Q: What does r²SCAN+U give for Mg3CoO4 [Pm-3m]?
A: The net magnetization is 0.00 μ_B/atom.

Task: estimate the r2SCAN meta-GGA result for CeFeGe2 [P21/m] (remark: the magnetic order is undecided).
Answer: net magnetization 0.66 μ_B/atom